clean (0001) surface of ruthenium, HfCl4 adsorbed on a full inhibitor layer of (dimethylamino)dimethyl(octyl)silane (bound by SiMe2(nOct)(NMe2) → SiC12H28N* + ½ H2; 1.9 per nm²), less one molecule per cell,, cell footprint 1.57 nm²
functional: rev-vdW-DF2//r2SCAN+rVV10
remark: not checked against measurements; it binds more strongly between the inhibitors; the reference layer relaxed to a lower form
adsorption energy for molecular (undissociated) adsorption, negative if favorable: -0.41 eV

clean (111) surface of copper, bis(ethylcyclopentadienyl)ruthenium adsorbed on a full inhibitor layer of butyl(dimethylamino)dimethylsilane (bound by SiMe2(nBu)(NMe2) → SiC8H20N* + ½ H2; 1.3 per nm²), less one molecule per cell,, cell footprint 1.48 nm²
functional: optB88-vdW//r2SCAN+rVV10
remark: not checked against measurements
adsorption energy for molecular (undissociated) adsorption, negative if favorable: -1.23 eV

TiN(111), with a full layer of O in the places of the next N, and H on one O in three, carrying the product of O-H* + Ru(dmbd)(CO)3 → O-Ru(CO)3(dmbd·H)*, H2 adsorbed, 0.93 nm² cell
functional: rev-vdW-DF2//r2SCAN+rVV10
remark: not checked against measurements; includes a rearrangement of the surface
adsorption energy for molecular (undissociated) adsorption, negative if favorable: -0.25 eV

amorphous HfO₂ surface bearing 6.7 OH groups per nm², (cyclopentadienyl)trimethoxohafnium adsorbed on a full inhibitor layer of acetylacetone (enol) (bound by Hacac + OH* → C5H7O2* + H2O; 3.3 per nm²), less one molecule per cell,, cell footprint 1.19 nm²
functional: r2SCAN+rVV10
remark: not checked against measurements; one patch of a glass that a learned potential made
adsorption energy for molecular (undissociated) adsorption, negative if favorable: -0.88 eV

clean (110) surface of tungsten, Mo(CO)6 adsorbed on a full inhibitor layer of trimethoxy(phenyl)silane (bound by SiPh(OMe)3 → SiC9H13O3* + ½ H2; 1.3 per nm²), less one molecule per cell,, cell footprint 1.48 nm²
functional: optB88-vdW//r2SCAN+rVV10
remark: not checked against measurements; the adsorbed molecule has taken so much charge that it has all but reacted
adsorption energy for molecular (undissociated) adsorption, negative if favorable: -4.31 eV

bare cubic TaN(100), distorted, (benzene)(1,3-cyclohexadiene)ruthenium adsorbed, 1.54 nm² cell
functional: r2SCAN+rVV10
remark: not checked against measurements; a structure isn't fully relaxed; crowded by its periodic images; the adsorbed molecule has a nearly broken bond; the ideal slab's distortion is peculiar to this cell
adsorption energy for molecular (undissociated) adsorption, negative if favorable: -3.41 eV

hydroxylated rutile SnO₂(110), with 4.7 terminal OH and 4.7 bridging OH per nm², tetrakis(dimethylamido)hafnium adsorbed on a full inhibitor layer of (dimethylamino)trimethylsilane (bound by SiMe3(NMe2) + H* → SiC3H9* + C2H7N; 2.3 per nm²), less one molecule per cell,, cell footprint 1.29 nm²
functional: r2SCAN+rVV10
remark: not checked against measurements; sensitive to the slab's thickness
adsorption energy for molecular (undissociated) adsorption, negative if favorable: -1.10 eV

bare C54-TiSi2(001), tetrakis(dimethylamido)hafnium adsorbed on a full inhibitor layer of (dimethylamino)trimethylsilane (bound by SiMe3(NMe2) → SiC3H9* + C2H6N*; 1.3 per nm²), less one molecule per cell,, 1.57 nm² cell
functional: optB88-vdW//r2SCAN+rVV10
remark: not checked against measurements; includes a rearrangement of the surface; the slab has a lower form
adsorption energy for molecular (undissociated) adsorption, negative if favorable: -3.31 eV

amorphous Al2O3 with 7.2 OH per nm², WOCl4 adsorbed on a full inhibitor layer of aniline (bound by aniline + OH* → C6H6N* + H2O; 4.5 per nm²), less one molecule per cell,, 1.11 nm² cell
functional: rev-vdW-DF2//r2SCAN+rVV10
remark: not checked against measurements; one patch of a glass that a learned potential made; the slab has a lower form
adsorption energy for molecular (undissociated) adsorption, negative if favorable: -0.59 eV

native oxide of molybdenum, modeled as amorphous MoO₃ with 4.1 OH per nm², bis(ethylcyclopentadienyl)ruthenium adsorbed on a full inhibitor layer of (dimethylamino)trimethylsilane (bound by SiMe3(NMe2) + H* → SiC3H9* + C2H7N; 2.7 per nm²), less one molecule per cell,, cell footprint 1.46 nm²
functional: r2SCAN+rVV10
remark: not checked against measurements; one patch of a glass that a learned potential made
adsorption energy for molecular (undissociated) adsorption, negative if favorable: -1.12 eV

amorphous SiO₂ surface bearing 4.1 OH groups per nm², H2 adsorbed on a full inhibitor layer of CF3COOH (bound by CF3COOH + OH* → C2O2F3* + H2O; 3.4 per nm²), cell footprint 1.45 nm²
functional: r2SCAN+rVV10
remark: this method missed its lab check on layers' densities and losses; one patch of a glass that a learned potential made; the slab has a lower form
adsorption energy for molecular (undissociated) adsorption, negative if favorable: -0.10 eV

clean (110) surface of molybdenum, (cyclopentadienyl)indium adsorbed on a full inhibitor layer of aniline (bound by aniline → C6H6N* + ½ H2; 2.6 per nm²), cell footprint 1.54 nm²
functional: r2SCAN+rVV10
remark: not checked against measurements
adsorption energy for molecular (undissociated) adsorption, negative if favorable: -0.57 eV

clean (0001) surface of cobalt, dimethylbis(methylcyclopentadienyl)hafnium adsorbed, cell footprint 1.47 nm²
functional: RPBE//r2SCAN+rVV10
remark: not checked against measurements
adsorption energy for molecular (undissociated) adsorption, negative if favorable: 1.66 eV

Si(100)-(2×1), with one OH and one H on each dimer, and every OH on the same side of the row, tetrakis(dimethylamido)hafnium adsorbed on a full inhibitor layer of (dimethylamino)trimethylsilane (bound by SiMe3(NMe2) + H* → SiC3H9* + C2H7N; 3.4 per nm²), less one molecule per cell,, 1.18 nm² cell
functional: HSE06-D3(BJ)//r2SCAN+rVV10
remark: not checked against measurements
adsorption energy for molecular (undissociated) adsorption, negative if favorable: -0.90 eV

amorphous WO₃ surface bearing 4.1 OH groups per square nanometer, a model of the native oxide on W metal, HfCl4 adsorbed on a full inhibitor layer of trimethoxy(propyl)silane (bound by Si(nPr)(OMe)3 + H* → SiC5H13O2* + CH4O; 2.0 per nm²), cell footprint 1.46 nm²
functional: ωB97M-V//r2SCAN+rVV10
remark: not checked against measurements; one patch of a glass that a learned potential made
adsorption energy for molecular (undissociated) adsorption, negative if favorable: -1.10 eV